Computed values

We ran HSE06 on a V_O–S complex near the a-Al2O3/β-Ga2O3(-201) interface (1.1 Å on the β-Ga2O3 side of interface 1) (remark: one site in one model; a metastable level; this method missed its lab check) and found that its ε(+2/+1) above the β-Ga2O3 valence band maximum is 1.93 eV and its ε(+1/0) above the β-Ga2O3 valence band maximum is 1.67 eV.
When an O vacancy near the amorphous SiO2/β-Ga2O3(-201) interface (3.7 Å into the β-Ga2O3 layer from interface 1, site with 3 gallium neighbours) is calculated with r²SCAN (remark: one site in one model; a metastable level in HSE06; a nearby site is lower; a lower state of another sort isn't counted; not converged with the cell's size; the same calculation in HSE06 missed its lab check), the ε(+2/+1) above the β-Ga2O3 valence band maximum is 2.01 eV.